Simulation summary

When 4H-SiC (P63mc) with Pb on 1.56% of the C sites (7.6×10²⁰ cm⁻³) (periodic array of neutral dopants, site beside 4 Si (hexagonal), at the undoped r2SCAN lattice, site symmetry 3m, no spin-orbit coupling) is calculated with LAK on r²SCAN geometries (remark: not checked against measurements; another form is close in energy, and other methods may prefer it), the calculated mean Pb p-like gap-state energy above the VB edge is 1.04 eV, the calculated bottom of the Pb p level in the gap, above the valence band edge is 0.84 eV, the calculated E_top − E_VBM of the Pb p level in the gap is 1.35 eV, the occupation of the in-gap Pb p state is 100 % and the Pb localization of the in-gap Pb-p level is 32 %.